First-principles data

* reaction Rh(hfac)(CO)2* + O* → Rh(CO)2* + CF3C(O)2CHC(CF3)O* on Rh(211) precovered with 5.6 O per nm², 1.78 nm² cell, hfac: hexafluoroacetylacetonate: optB88-vdW//rev-vdW-DF2 (remark: the same calculation in rev-vdW-DF2 missed its lab check on clean surfaces' barriers; the layer rearranges into a higher form than its reference, and a lower one may exist; the barrier may be too low, as DFT didn't follow the whole path; DFT didn't follow the whole path) activation barrier with respect to the separately adsorbed reactants 1.15 eV
* reaction IrCl(CO)3* + Al* → Ir(CO)3* + AlCl* on Al/Ir-terminated IrAl(110) precovered with 3.9 Al per nm², 1.02 nm² of surface per periodic cell: r2SCAN+rVV10//rev-vdW-DF2 (remark: the same calculation in rev-vdW-DF2 missed its lab check on clean surfaces' barriers; an adsorbed state may be short-lived; it may split as it lands; only an estimate, as no saddle converged; the top lies below the separated reactants or products) activation barrier with respect to the separately adsorbed reactants -0.22 eV
* the reaction Al(CH3CH(CH2)CH3)3F* + ZrF3* → Al(CH3CH(CH2)CH3)2F* + Zr(CH3CH(CH2)CH3)F3* on Al-terminated D023-ZrAl3(110): r2SCAN+rVV10//rev-vdW-DF2 (remark: the same calculation in rev-vdW-DF2 missed its lab check; the barrier may be too low, as DFT didn't follow the whole path) activation barrier with respect to the separately adsorbed reactants 0.16 eV
* the reaction AlCl2* + NiCl2* → AlCl3* + NiCl* on Al-terminated NiAl(100): RPBE//rev-vdW-DF2 (remark: the saddle has no imaginary mode on a rigid slab; the saddle is only one stage's, and another may be higher; DFT didn't follow the whole path) activation barrier with respect to the separately adsorbed reactants 0.42 eV
* reaction NiCp(NO)* + H* → Ni(NO)* + CpH* on Si-terminated NiSi2(111) precovered with 7.8 H per nm², 1.15 nm² of surface per periodic cell: r2SCAN+rVV10//rev-vdW-DF2 (remark: the same calculation in rev-vdW-DF2 missed its lab check on clean surfaces' barriers; the layer rearranges into a higher form than its reference, and a lower one may exist; the surface itself rearranges; DFT didn't follow the whole path) activation barrier with respect to the separately adsorbed reactants 1.13 eV
* elementary step CH<sub>3</sub>CH<sub>2</sub>OH* + O* ⟶ CH<sub>3</sub>CH<sub>2</sub>O* + OH* on O-precovered Ru(0001) at 9.8 O per nm², 1.02 nm² of surface per periodic cell: RPBE//rev-vdW-DF2 (remark: a lower minimum lies just before the saddle) activation barrier with respect to the separately adsorbed reactants 0.48 eV
* WOCl<sub>4</sub>* + H* → WOCl<sub>3</sub>* + HCl* step on Si-terminated WSi<sub>2</sub>(112) (tetragonal phase) at 7.2 nm⁻² H precoverage, 1.24 nm² of surface per periodic cell: optB88-vdW//rev-vdW-DF2 (remark: the same calculation in rev-vdW-DF2 missed its lab check on clean surfaces' barriers; the layer rearranges into a higher form than its reference, and a lower one may exist; the barrier may be too high, as the path starts above the reactants' lowest state; the barrier may be too low, as DFT didn't follow the whole path; DFT didn't follow the whole path; further bonds break past the saddle) activation barrier with respect to the separately adsorbed reactants 2.14 eV
* the reaction H2* + Br* → HBr* + H* on Mo(321) precovered with 7.2 Br per nm², 1.11 nm² cell: rev-vdW-DF2 (remark: this method missed its lab check on clean surfaces' barriers; the barrier may be too high, as the path starts above the reactants' lowest state; the layer rearranges into a higher form than its reference, and a lower one may exist; only an estimate, as no saddle converged) activation barrier with respect to the separately adsorbed reactants 2.55 eV, reverse activation energy relative to the separately adsorbed products 1.72 eV
* surface reaction MoOCl<sub>4</sub>* + SiCl<sub>3</sub>* → MoOCl<sub>3</sub>* + SiCl<sub>4</sub>* on the mixed Mo/Si-terminated (110) surface of tetragonal MoSi<sub>2</sub>: r2SCAN+rVV10//rev-vdW-DF2 (remark: the same calculation in rev-vdW-DF2 missed its lab check) activation barrier with respect to the separately adsorbed reactants 0.60 eV
* the reaction MoI4* + SiI3* → MoI3* + SiI4* on Si-terminated Mo5Si3(110): rev-vdW-DF2 (remark: this method missed its lab check; close to its periodic image, so may depend on the cell's size; the saddle is only one stage's, and another may be higher; a much lower path may exist; DFT didn't follow the whole path) activation barrier with respect to the separately adsorbed reactants 2.24 eV
* reaction IrCp(CO)2* + O* → Ir(cyclo[CCHCHCHCH])(CO)2* + OH* on Ir(111) precovered with 5.0 O per nm², 1.61 nm² of surface per periodic cell: r2SCAN+rVV10//rev-vdW-DF2 (remark: the same calculation in rev-vdW-DF2 missed its lab check on clean surfaces' barriers; an adsorbate's ring lies on the surface, and has nearly left its metal) activation barrier with respect to the separately adsorbed reactants 1.25 eV
* the reaction SiH4* + Cl* → SiH3* + HCl* on Ni-terminated δ-Ni2Si(100) (axes b < a < c) precovered with 5.7 Cl per nm², 1.05 nm² cell: rev-vdW-DF2 (remark: this method missed its lab check on clean surfaces' barriers; the barrier may be too high, as the path starts above the reactants' lowest state) activation barrier with respect to the separately adsorbed reactants 1.57 eV, transition-state destabilization relative to the clean surface, both energies referenced to the gas (positive = less stable) 1.16 eV
* surface step PtF<sub>6</sub>* + Si* → PtF<sub>5</sub>* + SiF* on the (111) face of platinum: r2SCAN+rVV10//rev-vdW-DF2 (remark: the same calculation in rev-vdW-DF2 missed its lab check; the saddle is only one stage's, and another may be higher; a lower minimum lies just before the saddle; DFT didn't follow the whole path) activation barrier with respect to the separately adsorbed reactants 0.02 eV
* the reaction MoF5* + Si* → MoF4* + SiF* on Si-terminated Mo3Si(110) precovered with 8.9 Si per nm², 1.35 nm² cell: optB88-vdW//rev-vdW-DF2 (remark: the same calculation in rev-vdW-DF2 missed its lab check on clean surfaces' barriers; only an estimate, as no saddle converged) activation barrier with respect to the separately adsorbed reactants 0.45 eV
* the reaction TiCl4* + Al* → TiCl3* + AlCl* on Al-terminated Al3Ti(110) precovered with 17.1 Al per nm², 1.4 nm² cell: RPBE//rev-vdW-DF2 (remark: includes a transfer of charge that depends on the cell, and is probably overstated; the surface itself rearranges; the layer rearranges into a higher form than its reference, and a lower one may exist; the path may rise further; only an estimate, as no saddle converged; the top lies below the separated reactants or products) activation barrier with respect to the separately adsorbed reactants -0.19 eV
* reaction Hf(MeCp)2(NH)* + H* → Hf(MeCp)(NH)* + MeCpH* on Hf/N-terminated HfN(100), MeCpH: 1-methylcyclopentadiene: RPBE//rev-vdW-DF2 (remark: an adsorbate's ring lies on the surface, and has nearly left its metal; the barrier may be far too high, as the path may not begin at the reactant's lowest pose; only an estimate, as no saddle converged) activation barrier with respect to the separately adsorbed reactants 1.55 eV
* reaction HfCp2* + H* → Hf(Cp)* + CpH* on Si-terminated HfSi(210) (axes b < c < a): rev-vdW-DF2 (remark: this method missed its lab check; the saddle is only one stage's, and another may be higher; a lower path, on which other bonds change too, may exist; DFT didn't follow the whole path) activation barrier with respect to the separately adsorbed reactants 1.47 eV
* Cl abstraction by adsorbed Al(N(CH<sub>3</sub>)<sub>2</sub>)3 from CuCl* on Al/Cu-terminated η2-CuAl(001) (lattice axes ordered b < c < a), forming Al(N(CH<sub>3</sub>)<sub>2</sub>)3Cl* and Cu*: RPBE//rev-vdW-DF2 activation barrier with respect to the separately adsorbed reactants 1.22 eV
* NiCl<sub>2</sub>* + Al* → AlCl* + NiCl* on Al-terminated Ni<sub>2</sub>Al<sub>3</sub>(10-11): RPBE//rev-vdW-DF2 (remark: the saddle is only one stage's, and another may be higher; DFT didn't follow the whole path) activation barrier with respect to the separately adsorbed reactants 0.84 eV